{"formula": "the reaction CHCO* → CHC* + O* on Ru(10-11)", "xc": "r²SCAN+rVV10//rev-vdW-DF2", "remark": "not checked against measurements", "energy of reaction with all species adsorbed separately [eV]": -0.98}
{"formula": "a-SiO2 (4.1 OH/nm²)", "case": "reaction O-H* + RuCp2 → O-Ru(C5H5)* + CpH (RuCp2 = bis(cyclopentadienyl)ruthenium) at a full inhibitor layer of butylphosphonic acid (bound by BuPO3H2 + OH* → PC4H10O3* + H2O; 3.4 per nm²), less one molecule per cell,, 1.45 nm² supercell", "xc": "optB88-vdW//r²SCAN+rVV10", "remark": "not checked against measurements; one patch of a glass that a learned potential made; the separated products may be too high; the slab has a lower form", "ΔE_rxn (separated reactants → separated products) [eV]": 1.64}
{"formula": "CH3CO* → CH3C* + O* on Mo(321)", "xc": "optB88-vdW//rev-vdW-DF2", "remark": "not checked against measurements", "energy of reaction with all species adsorbed separately [eV]": -1.47}
{"formula": "step in which adsorbed CH3CCH2 and adsorbed O react to give adsorbed CH3CCH and adsorbed OH on W(110)", "xc": "RPBE//rev-vdW-DF2", "remark": "not checked against measurements", "energy of reaction with all species adsorbed separately [eV]": -0.14}
{"formula": "reaction Rh(hfac)(CO)2* → Rh(CF3C(O)CC(CF3)O)(CO)2* + H* on Rh(211)", "case": "hfac: hexafluoroacetylacetonate", "xc": "RPBE//rev-vdW-DF2", "remark": "this method puts whole depositions too far uphill", "energy of reaction with all species adsorbed separately [eV]": -0.29}
{"formula": "H-terminated Si(001)-(2×1) except at the reaction site", "case": "reaction Si2H5* + H* → SiH2* + SiH4(g) (elimination from an adsorbed fragment; the group's SiH3 leaves with the other site's H, and its Si atom bonds to that site) at the two atoms of one dimer (Si-Si2H5 and Si-H), 2.36 nm² surface cell", "xc": "HSE06-D3(BJ)//r²SCAN+rVV10", "remark": "not checked against measurements", "energy of reaction to the separated products [eV]": 1.49, "reaction energy, final state = products on the surface before desorption [eV]": 1.14, "energy required to desorb the gaseous product [eV]": 0.34}
{"formula": "aminated monoclinic HfO2(001), with 3.8 bridging NH2 and 3.8 bridging OH per nm²", "case": "reaction N-H* + HfCl4 → N-HfCl3* + HCl (first ligand exchange), 1.06 nm² surface cell", "xc": "RPBE//r²SCAN+rVV10", "remark": "not checked against measurements; other bonds change too", "ΔE_rxn from the separated reactants to the separated products [eV]": 1.25, "energy of the adsorbed products relative to the separated reactants, before desorption [eV]": 1.45, "energy required to desorb the gaseous product [eV]": -0.20}
{"formula": "CH3(ads) → CH2(ads) + H(ads) on Si-terminated IrSi(011) (axes b < a < c)", "xc": "optB88-vdW//rev-vdW-DF2", "remark": "not checked against measurements", "energy of reaction with all species adsorbed separately [eV]": 0.77}